Computed values

Q: What does r2SCAN+U give for MgCo₂V₂O₈ [C2/m, no. 12] (at 300 K)?
A: The κL ∥ a (within one 100 nm grain) is 4.8 W m⁻¹ K⁻¹, the κL along b in a single 100 nm grain is 4.6 W m⁻¹ K⁻¹ and the grain-interior phonon thermal conductivity parallel to c at 100 nm grain size is 5.2 W m⁻¹ K⁻¹.

Q: What does r2SCAN give for CuIn3P2S2 [P-4m2] (at 600 K)?
A: The κL ∥ a (within one 100 nm grain) is 2.3 W m⁻¹ K⁻¹, the κL along b in a single 100 nm grain is 2.3 W m⁻¹ K⁻¹ and the grain-interior phonon thermal conductivity parallel to c at 100 nm grain size is 1.4 W m⁻¹ K⁻¹.